Simulation summary

Task: estimate the r2SCAN+rVV10 result for Bi2Sn3Te6 (R-3m).
Answer: bulk modulus B 36 GPa

Task: estimate the r2SCAN result for NaZnAs (P4/nmm).
Answer: formation energy from the elements -0.54 eV/atom

Task: estimate the derived from diffusion Monte Carlo on cohesion (with LDA's fixed nodes) and from the RPA on formation and cohesion (on r2SCAN's orbitals) result for ordered CaSe0.25S0.75 (Pm-3m).
Answer: RPA underestimate of E_coh 0.21 eV/atom

Q: What does r2SCAN+U give for GeV3O9 (Cc)?
A: The calculated electronic band gap is 0.79 eV.

Task: estimate the r2SCAN result for Ti3GaC2 (P63/mmc).
Answer: shear modulus μ 136.6 GPa and modulus of elasticity 324 GPa

Task: estimate the r2SCAN result for B2 MnNi (Pm-3m).
Answer: r2SCAN saturation magnetization μ_0M_s 2.25 T

Task: estimate the r2SCAN+U result for FeCrTeO6 (P42nm).
Answer: magnetization M 0.22 μ_B/atom

Task: estimate the r2SCAN result for Cd3MnTe4 (Pmm2).
Answer: formation energy from the elements -0.57 eV/atom

Q: What does r2SCAN's bands with HSE06's correction to the gap (with spin-orbit coupling) give for half-Heusler TiPdSn (temperature: 300, doping: 20)?
A: The calculated band gap with SOC (negative for band overlap) is 0.70 eV.

Q: What does r2SCAN give for ε-niobium mononitride?
A: The formation energy from the elements is -1.09 eV/atom.
Experiment gives NbN (ε, hexagonal, P63/mmc) a formation enthalpy of -236.6 kJ/mol.

Q: What does HSE06 give for K3GaF6 (Fm-3m)?
A: The calculated E_g (direct) is 8.41 eV.

Task: estimate the r2SCAN result for Mn2Co5SiB2 (P4/mbm).
Answer: density 7.66 g cm⁻³, E_hull (compound itself excluded from the hull) 14 meV per atom, cohesive energy 5.07 eV/atom and Fermi-level density of states 0.41 per eV per atom